crystal; space group; case; theory; remark; result
PuH3; P-3m1, trigonal; Y incorporated on the Pu sublattice, 1 out of 12; DFT (r2SCAN); -; "average DOS within approximately ±0.4 eV of the Fermi level 0.250 states/eV per atom; spin polarization near the Fermi level 7.41 %; total spin magnetic moment of the cell 4.996 μB; maximum local spin moment 4.883 μB"
BaAuCu; P-6m2, hexagonal; -; DFT (LDA); doubtful; average DOS within approximately ±0.4 eV of the Fermi level 0.390 states/eV per atom
L21 NbRu2Al; -; Ag incorporated on the Nb sublattice, 1 out of 8; DFT (r2SCAN); -; average DOS within approximately ±0.4 eV of the Fermi level 0.295 states/eV per atom
Nb5Si3; P63/mcm; W substituting for Si, 8.33% W; DFT (r2SCAN); -; average DOS within approximately ±0.4 eV of the Fermi level 0.616 states/eV per atom
MgSc4C2S; P-6m2; neutral S-on-C antisite, 32-atom cell; DFT (r2SCAN); -; average DOS within approximately ±0.4 eV of the Fermi level 0.489 states/eV per atom
Mg2Ir5B2Ge; P4/mbm, tetragonal; Sn incorporated on the Ge sublattice, 1 out of 4; hybrid DFT (HSE06); -; average DOS within approximately ±0.4 eV of the Fermi level 0.112 states/eV per atom
Sn2SbTeSe3; C2, monoclinic; -; DFT (PBEsol); -; "average DOS within approximately ±0.4 eV of the Fermi level 0.333 states/eV per atom; energy relative to the composition-weighted average of Sn2SbSe4 and Sn2SbTe4 in their Fdd2 forms 0.707 meV per atom"
LaPtGe2; Cmcm, orthorhombic; -; BLYP; -; average DOS within approximately ±0.4 eV of the Fermi level 0.393 states/eV per atom
SrScSb; I4/mmm, tetragonal; neutral Sb vacancy, 30-site supercell; hybrid DFT (HSE06); -; average DOS within approximately ±0.4 eV of the Fermi level 0.856 states/eV per atom
BaZn2Al; R-3m; -; r2SCAN+rVV10+SOC; -; average DOS within approximately ±0.4 eV of the Fermi level 0.596 states/eV per atom
ZrRh6Ge4; P-6m2, hexagonal; -; SCAN; -; average DOS within approximately ±0.4 eV of the Fermi level 0.443 states/eV per atom
MgPt2In; P4/mmm; -; DFT (r2SCAN); -; average DOS within approximately ±0.4 eV of the Fermi level 0.280 states/eV per atom
YbCoIn5; P4/mmm, tetragonal; neutral Yb vacancy, 28-site supercell; DFT (r2SCAN); doubtful: the average over energy may be far from the value at the Fermi level itself, and can even change the other way; average DOS within approximately ±0.4 eV of the Fermi level 1.192 states/eV per atom
RuNiGe4; I4/mcm, tetragonal; Ga incorporated on the Ge sublattice, 3.12% Ga substitution; DFT (r2SCAN); -; average DOS within approximately ±0.4 eV of the Fermi level 0.392 states/eV per atom
V2PtSi2; P4/mbm, tetragonal; Hf incorporated on the vanadium sublattice, 1 out of 12; hybrid DFT (HSE06); -; average DOS within approximately ±0.4 eV of the Fermi level 0.423 states/eV per atom
Ti5Rh3; P63/mcm; Mo substituting for Ti (8-fold site), 1 in 20; rev-vdW-DF2; -; average DOS within approximately ±0.4 eV of the Fermi level 1.176 states/eV per atom